DFT results

DFT-LDA gives bismuth tungsten oxide (Bi$_{2}$WO$_{6}$) (space group #41) (ε = -2.25% along [010], all other strain components zero) a calculated band gap of 2.02 eV.

In the lab, unstrained AlAu2 (phase not stated) shows a band gap of 0 eV (metallic, no gap). HSE gives MoSi2-type AlAu$_{2}$ (space group #139) (+2% isotropic strain within the (110) plane) a calculated band gap of 0.00 eV.

DD-RSH-CAM gives ISSc (space group #166) (lattice fixed to that of YSI) a calculated band gap of 3.49 eV.

HSE gives GeLa$_{2}$Rh$_{3}$ (space group #166) (-3% isotropic strain within the (0001) plane) a calculated band gap of 0.00 eV.